Calculated properties

According to LDA, In4N3P [P3m1, No. 156] has a near-Fermi-level density of states (DOS, window half-width ≈ 0.2 eV) of 0.100 states/eV per atom.
According to PBEsol, Ag2Tl [Cm, No. 8] has a near-Fermi-level density of states (DOS, window half-width ≈ 0.2 eV) of 0.371 states/eV per atom.
At the HSE06 level, Ti3WAl2 [P4/mmm, No. 123] shows a near-Fermi-level density of states (DOS, window half-width ≈ 0.2 eV) of 0.379 states/eV per atom.
According to MS1, AgRhTe2 [R-3m, No. 166] has a near-Fermi-level density of states (DOS, window half-width ≈ 0.2 eV) of 0.120 states/eV per atom.
At the PBEsol level, BaCaMo2N2 [P-4m2, No. 115] shows a near-Fermi-level density of states (DOS, window half-width ≈ 0.2 eV) of 0.366 states/eV per atom, a Voigt–Reuss–Hill shear modulus of 45.71 GPa, a Young's modulus (Voigt–Reuss–Hill average) of 119.2 GPa, a C11 of 180.0 GPa, a C12 of 76.15 GPa and a C13 of 62.93 GPa.
According to LDA, In3AlAs2Bi2 [Fmm2, No. 42] has a near-Fermi-level density of states (DOS, window half-width ≈ 0.2 eV) of 0.026 states/eV per atom.
According to PBEsol, W5Ag [Cmmm] (-2% biaxial strain in the (001) plane) has a near-Fermi-level density of states (DOS, window half-width ≈ 0.2 eV) of 0.804 states/eV per atom, an elastic strain energy of 19.68 meV/atom and an average in-plane stress (tensile positive) of -10.48 GPa.
At the rVV10 level, SnPtS2Te2 [P3m1] (remark: doubtful: it relaxed to a cell whose proportions differ from the given one's by over 8%) shows a near-Fermi-level density of states (DOS, window half-width ≈ 0.2 eV) of 0.417 states/eV per atom, a Voigt–Reuss–Hill shear modulus of 13.00 GPa, a Young's modulus (Voigt–Reuss–Hill average) of 35.42 GPa, a C11 of 84.51 GPa, a C12 of 48.58 GPa and a C13 of 31.70 GPa.
According to mBEEF, CaFeMnGe2 [I-4m2, No. 119] has a near-Fermi-level density of states (DOS, window half-width ≈ 0.2 eV) of 0.672 states/eV per atom, a spin polarisation of the electronic states near the Fermi level of -24.16 % and a largest atomic spin magnetic moment of 3.551 μ_B.
According to rev-vdW-DF2, PdPtAgGa [I4/mmm, No. 139] (ε_biax = +2% in the (001) plane) has a near-Fermi-level density of states (DOS, window half-width ≈ 0.2 eV) of 0.312 states/eV per atom, an elastic strain energy of 4.782 meV/atom and an average in-plane stress (tensile positive) of 2.446 GPa.
According to optB88-vdW, AuSn [I4/mmm, No. 139] has a near-Fermi-level density of states (DOS, window half-width ≈ 0.2 eV) of 0.463 states/eV per atom.
At the LDA level, InNi2Sn [P4/mmm] (on the lattice of PdNi2Sn) shows a near-Fermi-level density of states (DOS, window half-width ≈ 0.2 eV) of 0.394 states/eV per atom, a mean Fermi velocity ⟨vF⟩ of 6.647 10⁵ m/s and a largest atomic spin magnetic moment of 0.000 μ_B.
According to vdW-DF3-opt2, TiMo2Si2C5 [P3m1, No. 156] has a near-Fermi-level density of states (DOS, window half-width ≈ 0.2 eV) of 0.367 states/eV per atom.
At the HSE06 level, MgLaCu2 [P63/mmc, No. 194] shows a near-Fermi-level density of states (DOS, window half-width ≈ 0.2 eV) of 0.597 states/eV per atom.
At the LDA (VWN) level, Ni2Pt2Al [C2/m, No. 12] shows a near-Fermi-level density of states (DOS, window half-width ≈ 0.2 eV) of 1.116 states/eV per atom.
According to HISS, Ca3Al [Pm-3m, No. 221] (remark: doubtful) has a near-Fermi-level density of states (DOS, window half-width ≈ 0.2 eV) of 0.867 states/eV per atom.
According to PBEsol, CaPtSiGe2 [I4mm, No. 107] (+2.4% biaxial strain parallel to (110), zero out-of-plane strain) has a near-Fermi-level density of states (DOS, window half-width ≈ 0.2 eV) of 0.335 states/eV per atom, an elastic strain energy of 14.09 meV/atom and an average in-plane stress (tensile positive) of 4.737 GPa.
According to WC, VCr [Pm-3m] (on the lattice of VMo) has a near-Fermi-level density of states (DOS, window half-width ≈ 0.2 eV) of 1.255 states/eV per atom, a mean Fermi velocity ⟨vF⟩ of 3.730 10⁵ m/s, a spin polarisation of the electronic states near the Fermi level of -10.12 % and a largest atomic spin magnetic moment of 0.222 μ_B.
At the HSE06 level, VZn3 [P63/mmc, No. 194] shows a near-Fermi-level density of states (DOS, window half-width ≈ 0.2 eV) of 0.237 states/eV per atom, a spin polarisation of the electronic states near the Fermi level of -23.18 % and a largest atomic spin magnetic moment of 1.616 μ_B.
According to HSE06, CaAuAl [P4/nmm, No. 129] has a near-Fermi-level density of states (DOS, window half-width ≈ 0.2 eV) of 0.383 states/eV per atom.
At the HSE06 level, V5Mo2 [I4/mmm, No. 139] (at 10 GPa) shows a near-Fermi-level density of states (DOS, window half-width ≈ 0.2 eV) of 0.868 states/eV per atom.
According to vdW-DF-cx, In2Al3As3Bi2 [Imm2, No. 44] has a near-Fermi-level density of states (DOS, window half-width ≈ 0.2 eV) of 0.078 states/eV per atom.
According to PBEsol, Nb5In3 [Cmmm, No. 65] has a near-Fermi-level density of states (DOS, window half-width ≈ 0.2 eV) of 0.641 states/eV per atom, a Voigt–Reuss–Hill shear modulus of 58.52 GPa, a Young's modulus (Voigt–Reuss–Hill average) of 155.6 GPa, a Poisson's ratio from the Hill-averaged bulk and shear moduli of 0.329, a polycrystalline longitudinal sound velocity of 5.045 km s⁻¹ and a speed of sound (shear waves, polycrystal) of 2.546 km s⁻¹.
At the PBEsol level, Gd2Mn2Si5Ge [Amm2, No. 38] shows a near-Fermi-level density of states (DOS, window half-width ≈ 0.2 eV) of 0.574 states/eV per atom, a spin polarisation of the electronic states near the Fermi level of -5.81 %, a Voigt–Reuss–Hill shear modulus of 55.24 GPa, a Young's modulus (Voigt–Reuss–Hill average) of 143.2 GPa, a largest atomic spin magnetic moment of 6.955 μ_B and a Poisson's ratio from the Hill-averaged bulk and shear moduli of 0.296.